DFT results

According to ωB97M-V/SMD//B3LYP-D4, the second transition state in the aqueous oxidation of the Ge-H bond of Ge(SiH3)2(OH)-H (a cluster model of SiGe) by H2O2 (3 further explicit waters, etchant at 1 mol/L, multistep oxidation; at this point: H-O forms, Ge-H breaks and O-O breaks) (remark: probably too high, as this functional overestimates saddles with a long O-O bond) has a Ge-H WBO (bond to leaving group) of 0.69, a q_IAO(central Ge) of 0.58 e and a partial charge on the leaving hydrogen from intrinsic atomic orbital analysis of -0.04 e.

According to ωB97M-V/SMD//B3LYP-D4, the transition state in the aqueous oxidation of the Ge-H bond of GeH2(SiH3)-H (a cluster model of SiGe) by peracetic acid with HF (3 further explicit waters, etchant at 1 mol/L, its parts already together, one-step oxidation; at this point: Ge-O forms, H-O forms, Ge-H breaks and O-O breaks) (remark: probably too high, as this functional overestimates saddles with a long O-O bond) has a Ge-H WBO (bond to leaving group) of 0.67, a q_IAO(central Ge) of 0.28 e, a partial charge on the leaving hydrogen from intrinsic atomic orbital analysis of 0.02 e and a WBI of the forming Ge–O bond of 0.12.